At the DFT-r2SCAN level, Ga₃Al₂P₃As₂ in Imm2, no. 44 (on the lattice of In3Al2P3As2) shows a mean distance to the nearest neighbour of 2.504 Å and a mean distance from the Ga site to its 4 nearest neighbours of 2.523 Å.
At the DFT-PBEsol level, SnB2ZrS3O3 in P1 shows a mean electron mass of 1.40 electron masses.
According to DFT-PBEsol, In₂GaAl₂N₅ in R3m, no. 160 (-1% uniaxial strain along [1-100]) has an energy relative to the unstrained cell of 0.838 meV/atom and a uniaxial stress, positive in tension of -2.114 GPa.
According to DFT-HSE06, GaSc₃InN₅ in Imm2, no. 44 has a volume of 11.2 Å³ per atom.